When ordered Mg0.5Cd0.5S [P-4m2, #115] is calculated with r²SCAN, the volumetric mass density is 3.48 g/cm3, the ΔE vs. competing phases is 17 meV per atom and the E_coh is 3.40 eV atom⁻¹.
We ran r²SCAN on BaNb2O3 [I4/mmm] and found that its E_surf for the lowest-energy termination of the most easily formed face is 0.58 J/m^2 and its work function Φ for the most stable facet and termination is 1.07 eV.
We ran r²SCAN on ScNb2Tc2 [I4/mmm, #139] and found that its modulus of rigidity (G) is 88 GPa and its Young's modulus E is 225 GPa.
When Ac2ZnO4 [P4_2/ncm, #138] is calculated with HSE, the calculated VBM–CBM gap is 2.83 eV.
We ran r²SCAN on TiRh3Zn2 [P4/nmm] and found that its volumetric mass density is 9.89 g/cm3, its ΔE vs. competing phases is 7 meV per atom, its E_coh is 4.73 eV atom⁻¹ and its DOS at the Fermi level is 0.33 per eV per atom.
When Y23Ir20 [P-1, #2] is calculated with r²SCAN, the net magnetic moment μ is 0.00 μB/atom.
When NiPt3Si4 [P2_1/m, #11] is calculated with r²SCAN, the formation energy is -0.63 eV atom⁻¹.
We ran r2SCAN+rVV10 on Cu2CdGeTeS3 [Cm, #8] and found that its atomic volume is 21.5 Å³ per atom.
We ran r2SCAN+rVV10 on CsRb3MgBr6 [R-3c] and found that its atomic volume is 36.0 Å³ per atom.
We ran r²SCAN on K8Sr8PbSn7HCl38F [P1, #1] and found that its formation energy is -2.06 eV atom⁻¹.
We ran r²SCAN on a (120)-oriented NiPtSi2 surface [Pmn2_1, #31] (without spin polarization) and found that its WF is 5.20 eV.
We ran r²SCAN on LiTa3Ru4 [I4/mmm] and found that its formation energy is -0.46 eV atom⁻¹.
When the (113) surface of Pd2Th5O12 [Cmmm] is calculated with r²SCAN (remark: on (113), next to Pd), the r²SCAN co-adsorption energy of adjacent CH4 fragments is -0.13 eV.
We ran r²SCAN on a (111)-oriented CaPb3 surface [Pm-3m, #221] and found that its WF is 3.58 eV.
When Cs2TcO3F3 [P63mc] is calculated with derived from HSE06, and from the study of self-trapping (r2SCAN+rVV10, with the carrier's self-interaction removed), the calculated bandgap minus the depth of the self-trapped hole (STH) level is 1.87 eV.
When a (101)-oriented Li2IrGa6As7 surface [C2, #5] is calculated with r²SCAN (remark: on (101), C next to Ga, H to Ga and Ir), the r2SCAN activation energy for CH4 dissociation from the gas phase is 1.71 eV, the r²SCAN barrier height ΔE‡ for dissociating adsorbed CH4 is 1.83 eV, the transition-state (TS) energy for CH4 splitting at the r2SCAN level is 1.71 eV and the r²SCAN co-adsorption energy of adjacent CH4 fragments is 0.47 eV.
When Cs2CuAl4Si2 [I4/mmm, #139] is calculated with r2SCAN+rVV10, the volumetric mass density is 3.86 g/cm3, the ΔE vs. competing phases is 14 meV per atom, the E_coh is 3.51 eV atom⁻¹ and the DOS at the Fermi level is 0.23 per eV per atom.
When LiAgMg3Ge2S8 [P-4, #81] is calculated with r²SCAN, the volumetric mass density is 2.94 g/cm3, the ΔE vs. competing phases is 50 meV per atom and the E_coh is 3.71 eV atom⁻¹.
When Ni7AlP [Pmmm, #47] is calculated with LDA, the net magnetic moment μ is 0.00 μB/atom.
We ran RPBE on the (10-10) surface of SrO [P63/mmc] and found that its RPBE-calculated carbon adsorption energy ΔE_C* is 4.34 eV.
When CuAlP2Se6 [R3] is calculated with r2SCAN+D4, the formation energy is -0.37 eV atom⁻¹.
We ran r2SCAN+rVV10 on Bi2MgO6 [P42/mnm] and found that its net magnetic moment μ is 0.00 μB/atom.
When a neutral tellurium vacancy (VTe) in K12Hg2AsTe5 [R-3m, #166] (Te-rich limit) is calculated with r2SCAN+rVV10, the formation energy E_f is 3.75 eV.
We ran r²SCAN on NiRu4Cu3H2 [P3m1, #156] and found that its modulus of rigidity (G) is 89 GPa and its Young's modulus E is 235 GPa.